Simulation summary

compound  space group  system  functional  remark  average electron effective mass [m_0]  experiment
Cs2Zn3N2S  P6/mmm  -  PBE  doubtful: the gap is so narrow that the bands may be inverted  0.24  -
strontium titanium trioxide (SrTiO3)  P4mm, no. 99  -  r2SCAN  -  0.62  SrTiO3 (phase not stated): electron mass 5.1 m_e (7.5e+19 carriers per cm³, 4.2 K, density-of-states, all ellipsoids, n-type hydrogen-reduced, magnetic susceptibility)
SnBaS2  P2_1/c, no. 14  +2% axial strain in the [010] direction  rev-vdW-DF2  -  0.62  -
MgCdSSe  P3m1, no. 156  +1.5% biaxial strain in (11-20), no Poisson relaxation  rSCAN  -  0.19  -
Hf2AlNaO6  P4/mmm, no. 123  -  r2SCAN  -  0.32  -
zinc-blende aluminium arsenide  -  biaxial ε_∥ = +1.6%, (110) plane  PBEsol  doubtful  0.32  unstrained AlAs (zinc blende, F-43m): electron mass 0.71 m_e (density-of-states)
cubic perovskite thallium manganese trifluoride  -  -  TPSS  -  0.48  -
Cd5S3Se2  R3m, no. 160  -  PBE+D4  -  0.09  -
MoWS4  Pm, no. 6  -  GFN1-xTB (tight binding)  doubtful  0.78  -
willemite-II trisilicon tetranitride  -  biaxial ε_∥ = +2%, (001) plane  r²SCAN+rVV10  -  0.55  Si3N4 (amorphous): electron mass 0.5 m_e (film, approximate value)
SnTiSi2O8  Immm, no. 71  -  PBE  -  1.65  -
MoSSe  Cm, no. 8  biaxial ε_∥ = +0.5%, (100) plane  GFN1-xTB (tight binding)  doubtful: it relaxed to a cell whose proportions differ from the given one's by over 8%  0.85  -
LaPb2TaO6  R-3  -  PBE  -  0.46  -
MnCdSe2  Cm, no. 8  +0.75% axial strain in the [001] direction  PBEsol  -  0.15  -
MnSO4  Cmcm  +0.75% biaxial strain in the (100) plane  PBE  -  2.00  -
WSnO5  Cc, no. 9  pressure: 4 GPa  r2SCAN  doubtful  1.39  -
Ge3SiO8  Cmmm, no. 65  biaxial ε_∥ = +1%, (001) plane  r2SCAN  -  0.31  -
In2PI  P-6m2, no. 187  pressure: 2 GPa  PBE+D2  doubtful: the gap is so narrow that the bands may be inverted  1.41  -
CsLaNb2O7  P4/mmm  -  RPBE  -  0.51  -
Al2PAs  P3m1, no. 156  +2% axial strain in the [0001] direction  r²SCAN+D3(BJ)  -  0.32  -
scandium orthoaluminate (ScAlO3)  R3, no. 146  -  PBEsol  doubtful: the k-points may have missed a band edge, or a crossing of bands  4.79  -
Zn3Cd4BeTe8  Pm, no. 6  -  LDA  -  0.09  -
Ti2SrPbO6  P4/mmm, no. 123  pressure: 20 GPa  revPBE  doubtful  0.59  -
ZrTiN2O  Cm  at 10 GPa  PBE  -  1.14  -
GeHf2O6  C222, no. 21  -  PBE  -  0.64  -
AlGaIn2P4  Cm, no. 8  -  PBE  -  0.12  -
manganese monotelluride (MnTe)  Cmc2_1, no. 36  +0.75% axial strain in the [010] direction  vdW-DF2  doubtful: the k-points may have missed a band edge, or a crossing of bands  1.74  -
Li2SbTaO6  R3, no. 146  -  LDA  -  0.66  -
potassium hexafluorobismuthate(V) (KBiF6)  P4_2/mcm, no. 132  -  PBEsol  -  1.33  -
Hf2YKO6  I-42m, no. 121  -  PBE+U  -  1.39  -
Zr3SiO8  P2/m, no. 10  using the Ti3SiO8 cell parameters  PBEsol  doubtful: a control may not isolate what it is meant to, or may not be quite as described  0.84  -
MgSnCdO3  P4mm, no. 99  -  r2SCAN  -  0.38  -